{"compound": "Ba₂IrZn", "space_group": "Amm2", "method": "DFT-r2SCAN", "Ba 5p orbital occupancy per atom": 6.0, "occupied Ba 5p band center relative to the Fermi level [eV]": -14.09, "Ir 5d orbital occupancy per atom": 8.8, "occupied Ir 5d band center relative to the Fermi level [eV]": -1.84, "Zn 3d orbital occupancy per atom": 10, "occupied Zn 3d band center relative to the Fermi level [eV]": -7.34}